RuMnCrAs (1 1 0) surface in F4̄3m, no. 216, 8.3 Å thick / BEEF-vdW / net spin moment 1.8 Bohr magnetons per atom
UO2Br in Cmcm, sheet, 1 layer / LDA+U+SOC (remark: doubtful: differences from other cells or methods may come from unequal k-meshes, smearings or other settings) / net spin moment 0.1 Bohr magnetons per atom
OsCrKO₆ (112̄0) surface in P312, no. 149, 5.1 Å thick / HSEsol (remark: not the ground state) / net spin moment 0.1 Bohr magnetons per atom
RuCo2Ni2 in C2/m / HSE12s / net spin moment 1.6 Bohr magnetons per atom
Ga₂MnMg₆ (101̄0) surface in P6̄2m, no. 189, 6.9 Å thick / HSE06 (remark: not the ground state) / net spin moment 0.5 Bohr magnetons per atom
Bi₂FeF₈ (0 1 0) surface in C2/m, no. 12, 7.3 Å thick / r2SCAN / net spin moment 0.4 Bohr magnetons per atom
IrNiCu2 in P4mm, (110) surface, 3.7 Å film / HSE06 / net spin moment 0.6 Bohr magnetons per atom
RhCs₂F₄Cl₂ (1 0 0) surface in I4/mmm, no. 139, 10.4 Å thick / r2SCAN+D3(BJ)-ATM / net spin moment 0.1 Bohr magnetons per atom
Sr3Co2O4Cl2, (101) film, about 8 Å thick / PBEsol / net spin moment 0.4 Bohr magnetons per atom
CuMgBa₄Ge₄O₁₄ in P4̄, no. 81 / r2SCAN / net spin moment 0.0 Bohr magnetons per atom
Al₂Ga₂Mn₃, (100)-oriented slab, approximately 8 Å thick, indexed in the ordered unit cell, with Tl on the outermost Al sites / HISS / net spin moment 1.5 Bohr magnetons per atom
CuNi₂ in I4₁/amd, no. 141 / vdW-DF2 / net spin moment 0.3 Bohr magnetons per atom
Al₅Co (101̄0) surface in P3̄m1, no. 164, 4.9 Å thick / LDA+SOC (remark: doubtful) / net spin moment 0.1 Bohr magnetons per atom
PdNi₂Co₃FeMn in P1̄, no. 2 / PBEsol / net spin moment 1.5 Bohr magnetons per atom
AmOCl in P4/nmm, (100) surface, 9.9 Å film / PBEsol+SOC / net spin moment 1.9 Bohr magnetons per atom
GaFeMn₂ (1 1 0) surface in Fm3̄m, no. 225, 6.1 Å thick / SOGGA / net spin moment 2.0 Bohr magnetons per atom
TaAlTiNaO₆ in R3, no. 146 / N12 / net spin moment 0.1 Bohr magnetons per atom
Y2MnAsO8 in I-4m2, (100) surface, 7.1 Å film / r2SCAN / net spin moment 0.2 Bohr magnetons per atom
Pt₈Fe₂Mn (1 0 0) surface in C2/m, no. 12, 13.3 Å thick / r2SCAN / net spin moment 1.2 Bohr magnetons per atom
Ni5Ge in Cmmm / LDA / net spin moment 0.1 Bohr magnetons per atom
PtCo₂, (001)-oriented slab, approx. thickness 11 Å, Rh instead of the outermost Co / PBEsol+SOC / net spin moment 1.1 Bohr magnetons per atom
IrRhCoNi in R3m, (11-20) surface, 7.9 Å film / HSE06 / net spin moment 1.2 Bohr magnetons per atom
VZnO₃ (0 0 1) surface in P1̄, no. 2, 19.9 Å thick / PBEsol / net spin moment 0.2 Bohr magnetons per atom
Pd₅V₂ in C2/c, no. 15 / HSE06 / net spin moment 0.6 Bohr magnetons per atom